Task: estimate the transition-state theory on r2SCAN+rVV10 result for trichloro(cyclopentadienyl)hafnium adsorbed on a full inhibitor layer of acetic acid (bound by AcOH + OH* → C2H3O2* + H2O; 6.7 per nm²), less one molecule per cell, on amorphous HfO2 surface with an OH density of 6.7 nm⁻² (in-plane cell area 1.19 nm²) (remark: not checked against measurements; one patch of a glass that a learned potential made; with estimated vibrations).
Answer: molecular desorption activation energy from the local Arrhenius slope at 250 °C 1.18 eV, log10 of the frequency factor for molecular desorption in s⁻¹ at 250 °C 18.8, log10[k_des,mol (s⁻¹)] at 150 °C 4.7, log10[k_des,mol (s⁻¹)] at 250 °C 7.4 and log10[k_des,mol (s⁻¹)] at 350 °C 9.2